First-principles data

Sb2TeSe2 (space group R-3m)
functional: optB86b-vdW
formation enthalpy: -0.18 eV/atom

Y2ZrO5 (space group P21/c)
functional: r²SCAN
formation enthalpy: -3.81 eV/atom

Pr$_2$HgSi$_2$ (space group P4/mbm)
functional: r²SCAN
formation enthalpy: -0.68 eV/atom

SrTe$_2$ (space group I4/mcm)
functional: r²SCAN+rVV10
formation enthalpy: -1.35 eV/atom